DFT results

According to r2SCAN+SOC, CaTaGe [P4/nmm] has a DOS within ~0.2 eV of E_F of 0.479 states/eV per atom.

According to DFT-HSE06, the (11-20) surface of Fe5Co [P-3m1] (5.9 Å film) has a DOS within ~0.2 eV of E_F of 0.325 states/eV per atom, a spin polarization around the Fermi energy of -31.44 % and a maximum site-projected spin moment of 3.180 Bohr magnetons.